Computed values

| Formula | Space group | System | Functional | Remark | Result |
|---|---|---|---|---|---|
| monoclinic SiH3F | P21/c, no. 14 | [001], [010] shear strain component = +0.75% | r2SCAN+D3(BJ) | doubtful: the differences between the cells may be largely numerical noise or rounding | computed band gap 6.6 eV |
| tetragonal MgRbP | P4/nmm, no. 129 | - | HSE06 hybrid DFT | - | elastic constant C33 31.67 GPa; elastic constant C44 14.03 GPa; Poisson's ratio (Hill average) 0.209; longitudinal speed of sound in a polycrystal 4.286 km/s; transverse speed of sound in a polycrystal 2.599 km/s; elastic Debye temperature 285.8 K |
| rhombohedral ordered In0.5Ga0.5F3 | R-3, no. 148 | - | SevenNet-l3i5 (machine-learned potential) | - | lowest optical phonon at the zone centre (negative if imaginary) 110.3 cm⁻¹ |
| cubic PtBa4 | Pm-3m, no. 221 | (001) plane strained biaxially by +0.75% | r2SCAN meta-GGA | - | density of states within about 0.2 eV of the Fermi level 0.753 states/eV per atom; energy relative to the unstrained cell 0.656 meV/atom; mean in-plane stress, positive in tension 0.261 GPa |
| monoclinic TaBiO4 | P2/c, no. 13 | - | SevenNet-l3i5+D3(BJ) (machine-learned potential) | - | bulk modulus 109 GPa |
| Ti2PdAg | Fm-3m | - | r2SCAN+SOC | - | density of states within about 0.2 eV of the Fermi level 1.014 states/eV per atom; largest spin moment on one atom 0.829 μB; largest orbital moment on one atom, in size 0.003 μB |
| trigonal MnBaO3 | P-3m1, no. 164 | - | r2SCAN meta-GGA | not the ground state | computed band gap 0.6 eV |
| Au2Cu2SnBi | Cmcm | - | PET-OMat-S (machine-learned potential) | - | volume 20 Å³/atom |
| tetragonal ZnFe5Mn2 | I4/mmm, no. 139 | - | HSE12 | doubtful: it relaxed to a cell whose proportions differ from the given one's by over 8% | magnetic moment 3.0 μB/atom |
| tetragonal Al4Co3Ir | P4/mmm, no. 123 | - | r2SCAN+rVV10 | - | computed band gap 0.0 eV |
| monoclinic HfAg2SSe2 | C2/m, no. 12 | - | OFR2 | - | hole mass (harmonic mean over directions) 0.790 m_e |
| hexagonal AuZr4C2As | P-6m2, no. 187 | - | r2SCAN meta-GGA | - | formation energy -1.0 eV/atom |
| trigonal W3TiCN3 | P3m1, no. 156 | - | DFT-LDA | - | density of states within about 0.2 eV of the Fermi level 0.443 states/eV per atom |
| tetragonal InRu4Lu5 | P4/mmm, no. 123 | lattice fixed to that of Sc5Ru4In | PET-OMat-S (machine-learned potential) | - | bulk modulus 161 GPa |
| hexagonal VS | P63mc, no. 186 | - | r2SCAN meta-GGA | doubtful | energy relative to the Pnma structure 149.5 meV/atom |
| tetragonal Al3Sc5 | P4/mmm, no. 123 | - | GGA-PBEsol | - | lattice constant a 3.123 Å; lattice constant c 16.53 Å; density 3.148 g/cm³; mean distance to the nearest neighbour 2.947 Å |